DFT results

GFN1-xTB (tight binding) run on tetragonal RhPd₈ in #139 finished: compression modulus = 150 GPa
r²SCAN run on trigonal SrNa₂S₂ in #164 finished: mean atomic volume = 24.6 Å^3/atom
GGA-PBEsol run on trigonal magnesium orthotitanate (Mg₂TiO₄) in #164, on the lattice of Mg2SiO4 finished: direction-averaged hole mass mh (harmonic mean) = 2.034 mₑ
r2SCAN+D3(BJ) run on hexagonal LaFCl₂ in #194, -1.6% biaxial strain in the (0001) plane finished: E_strain = 6.798 meV per atom, average in-plane stress (σxx + σyy)/2 (tensile > 0) = -2.757 GPa